Simulation summary

HSE06 ΔSCF on r²SCAN geometries run on amorphous phase of InGaZnO4 (3 K/ps quench), O atom (neighbours Ga at 1.82 Å (which has 4 O), Zn at 2.04 Å (4 O), In at 2.15 Å (5 O); 4.0 Å from the defect) at an O vacancy (charge 0; the missing O was bonded to 2 In and 1 Zn; nearest metals Zn at 1.6 Å, In at 1.9 Å, In at 1.9 Å, Ga at 3.3 Å and Zn at 3.6 Å) (remark: not checked against measurements; a learned potential made the glass) finished: oxygen 1s core-level binding energy minus its mean value in the film without defects = -0.24 eV
PBEsol ΔSCF on r²SCAN+rVV10 geometries run on OH-terminated α-cristobalite SiO2(101) bearing 4.9 single Si–OH groups per square nanometer, O atom (in C4H10AlO4; bonded to 2 O) of the adsorbed product of the step O-AlMe(OiPr)* + O3 → O-Al(OiPr)(OOOMe)* (earlier: AlMe2(OiPr) monomer binds at O-H and loses Me as CH4), coverage = 0.61/nm2 (remark: not checked against measurements; the product may have lower forms; less sure, as electrons probably drifted into a level that the hole pulls down) finished: core-level O 1s binding-energy shift (relative to O bonded to 2 O in gaseous O3) = -6.53 eV
r²SCAN ΔSCF run on sapphire (Al2O3), Sb-for-Al substitution (Sb_Al), charge 0, atom: O with 3 Al at 1.86 to 1.98 Å and 1 Sb at 2.25 Å, 2.2 Å from the defect (remark: such values missed their lab check) finished: O 1s core-level binding energy shift from the defect-free crystal = -0.30 eV, initial-state contribution to the O 1s core-level shift relative to the perfect crystal = 0.17 eV, final-state term of the O 1s CLS (referenced to the defect-free bulk) = -0.47 eV
r²SCAN ΔSCF run on Ru(0001)–amorphous SiO2–Ru(0001) junction with O added at an areal density of 1.1 nm⁻², O atom (bonded to 2 Si at 1.60 to 1.62 Å with an angle of 157°; 3.8 Å into the amorphous SiO2 from the electrode's outer plane) in a stack (remark: atoms' shifts narrowly missed their lab check; one small model of the interface; the shift's zero is unsure by a few tenths of an eV) finished: O 1s binding energy shift relative to the average in amorphous SiO2 at 3 to 5.5 Å from the metal = -0.13 eV